| compound | case | functional | remark | result |
|---|---|---|---|---|
| metathesis reaction ZrF4 + AlCl3 → ZrClF3 + AlCl2F in the gas phase | - | PBE0-D3(BJ)//ωB97X-D3(BJ) | not checked against measurements | ΔH<sub>rxn</sub> at 298 K 0.4 kJ mol⁻¹ |
| the gas-phase reaction AlH2(iPr-amd) → AlH(iPr-amd) + H | iPr-amd: N,N'-diisopropylacetamidinate | ωB97M-V//PBE0-D3(BJ) | not checked against measurements | enthalpy of reaction at 298 K 376.9 kJ mol⁻¹ |
| gas-phase reaction AlMe2(NEt2) → AlHMe2 + EtN=CHMe | - | ωB97M(2)//PBE0-D3(BJ) | not checked against measurements | enthalpy of reaction at 298 K 165.0 kJ mol⁻¹ |
| the gas-phase reaction Ta(NtBu)(NEt2)3 → Ta(NtBu)(NHEt)(NEt2)2 + C2H4 | - | ωB97M(2)//PBE0-D3(BJ) | not checked against measurements | enthalpy of reaction at 298 K 81.4 kJ mol⁻¹ |